{"compound": "TiV2I6", "space_group": "P-3m1", "system": "double counting: following, kelvin: 600", "method": "PBEsol+DMFT at 600 K, paramagnetic", "gap of the paramagnet by DMFT [eV]": 1.0, "paramagnet's largest lasting local moment along one axis by DMFT [μB]": 3.0, "largest instantaneous local moment along one axis by DMFT [μB]": 3.12}
{"compound": "BaMg2Mo3O12", "space_group": "R-3c", "method": "HSE06, on the structure from r2SCAN+U", "electronic permittivity in HSE06": 2.75}